Simulation summary

r2SCAN+rVV10 run on a free-standing (010) film of 6 cation layers cut from polar orthorhombic (Pca21) ZrO2, polar axis c, with 1 HF taken up on each face per 27 Å² cell (remark: not checked against measurements) finished: cation Bader charge averaged over cation layer 1 on both sides (layer 1 = outermost) = 2.66 e, cation Bader charge averaged over cation layer 2 on both sides (layer 1 = outermost) = 2.67 e, cation Bader charge averaged over cation layer 3 on both sides (layer 1 = outermost) = 2.68 e
r2SCAN+rVV10 run on a free-standing (110) film of 6 cation layers cut from rutile (P42/mnm) TiO2, 2×1 cell, bare (remark: not checked against measurements) finished: cation Bader charge averaged over cation layer 1 on both sides (layer 1 = outermost) = 2.31 e, cation Bader charge averaged over cation layer 2 on both sides (layer 1 = outermost) = 2.35 e, cation Bader charge averaged over cation layer 3 on both sides (layer 1 = outermost) = 2.35 e
r2SCAN+rVV10 run on (0001)-cut slab of B4 (wurtzite, P63mc) AlN with 4 cationic layers and vacuum on both sides, (2×2) cell, F⁻(ads) on the + face, H⁺(ads) on the − face, 3 of each per 33 Å² (remark: not checked against measurements) finished: ⟨q_Bader⟩ of cations in cation layer 1 (numbered from the surface that P points to) = 2.44 e, ⟨q_Bader⟩ of cations in cation layer 2 (numbered from the surface that P points to) = 2.41 e, ⟨q_Bader⟩ of cations in cation layer 3 (numbered from the surface that P points to) = 2.41 e, ⟨q_Bader⟩ of cations in cation layer 4 (numbered from the surface that P points to) = 2.41 e
r2SCAN+rVV10 run on substrate-free Hf0.5Zr0.5O2 film 7 cation layers thick, cut parallel to the (110) plane of the monoclinic P21/c crystal, alternating Hf and Zr planes, bare surfaces (remark: not checked against measurements) finished: ⟨q_Bader⟩ of cations in cation layer 1 (numbered from the higher-E_vac side) = 2.57 e, ⟨q_Bader⟩ of cations in cation layer 2 (numbered from the higher-E_vac side) = 2.65 e, ⟨q_Bader⟩ of cations in cation layer 3 (numbered from the higher-E_vac side) = 2.66 e, ⟨q_Bader⟩ of cations in cation layer 4 (numbered from the higher-E_vac side) = 2.66 e, ⟨q_Bader⟩ of cations in cation layer 5 (numbered from the higher-E_vac side) = 2.66 e, ⟨q_Bader⟩ of cations in cation layer 6 (numbered from the higher-E_vac side) = 2.64 e
r2SCAN+rVV10 run on (-201)-cut slab of θ-Al2O3 (C2/m) with 2 cationic layers and vacuum on both sides, Miller indices referred to a 11.8 × 2.9 × 5.6 Å cell, clean surface (remark: not checked against measurements; the film left that phase as it relaxed, and what it became depends on the search) finished: ⟨q_Bader⟩ of cations in cation layer 1 (numbered from the higher-E_vac side) = 2.49 e, ⟨q_Bader⟩ of cations in cation layer 2 (numbered from the higher-E_vac side) = 2.49 e
r2SCAN+rVV10 run on substrate-free HfO2 film 6 cation layers thick, cut parallel to the (001) plane of the monoclinic P21/c crystal, HCl coverage of 1 per 26 Å² on each side (remark: not checked against measurements) finished: cation Bader charge averaged over cation layer 1 on both sides (layer 1 = outermost) = 2.61 e, cation Bader charge averaged over cation layer 2 on both sides (layer 1 = outermost) = 2.65 e, cation Bader charge averaged over cation layer 3 on both sides (layer 1 = outermost) = 2.65 e
r2SCAN+rVV10 run on freestanding MgO thin film with (210) surfaces and 19 cation layers derived from the Fm-3m rocksalt structure, clean slab (remark: not checked against measurements) finished: cation Bader charge averaged over cation layer 1 on both sides (layer 1 = outermost) = 1.67 e, cation Bader charge averaged over cation layer 2 on both sides (layer 1 = outermost) = 1.66 e, cation Bader charge averaged over cation layer 3 on both sides (layer 1 = outermost) = 1.67 e, cation Bader charge averaged over cation layer 4 on both sides (layer 1 = outermost) = 1.67 e, cation Bader charge averaged over cation layer 5 on both sides (layer 1 = outermost) = 1.67 e, cation Bader charge averaged over cation layer 6 on both sides (layer 1 = outermost) = 1.67 e
r2SCAN+rVV10 run on isolated slab of 6 cation layers cut parallel to the (100) plane of β-Ga2O3 (space group C2/m), indices based on a 12.2 × 3.0 × 5.8 Å unit cell, +2% in-plane biaxial strain, no adsorbates (remark: not checked against measurements) finished: cation Bader charge averaged over cation layer 1 on both sides (layer 1 = outermost) = 1.92 e, cation Bader charge averaged over cation layer 2 on both sides (layer 1 = outermost) = 1.96 e, cation Bader charge averaged over cation layer 3 on both sides (layer 1 = outermost) = 1.95 e